* Co3NiSi8 (C2/m, monoclinic), under biaxial strain of +3% in the (100) plane: GFN1-xTB (tight binding) strain-induced change in total energy 16.80 meV/atom, mean in-plane stress σ∥ (positive = tensile) 6.077 GPa
* RuNbO4 (Cmmm), +2.4% biaxial strain in the (100) plane: PET-OMat-S (machine-learned potential) strain-induced change in total energy 20.38 meV/atom, mean in-plane stress σ∥ (positive = tensile) 11.29 GPa
* Co3Sn3Si (Cm, monoclinic), under biaxial strain of +1% in the (001) plane: PET-OMAD-S (machine-learned potential) strain-induced change in total energy 1.724 meV/atom, mean in-plane stress σ∥ (positive = tensile) 1.784 GPa
* CsCdBr3 (P63/mmc), +1% uniaxial strain along [0001]: PET-OMAD-S (machine-learned potential) strain-induced change in total energy 0.285 meV/atom, uniaxial stress (tension positive) 0.277 GPa
* tetragonal perovskite lead titanium oxide, under biaxial strain of +0.8% in the (001) plane: PBEsol+U strain-induced change in total energy 1.109 meV/atom, mean in-plane stress σ∥ (positive = tensile) 1.879 GPa
* ordered InP0.8Sb0.2 (I-4m2, tetragonal), uniaxial [100] strain of -1%: GFN1-xTB (tight binding) strain-induced change in total energy 0.527 meV/atom, uniaxial stress (tension positive) -0.593 GPa
* CuAu-ordered In0.5Ga0.5P (P-4m2, tetragonal), under biaxial strain of -1.5% in the (001) plane: GFN1-xTB (tight binding) strain-induced change in total energy 3.334 meV/atom, mean in-plane stress σ∥ (positive = tensile) -1.504 GPa
* MnS (Cmc21), -2.25% uniaxial strain along [100]: MACE-MPA-0 (machine-learned potential) strain-induced change in total energy 0.889 meV/atom, uniaxial stress (tension positive) -0.534 GPa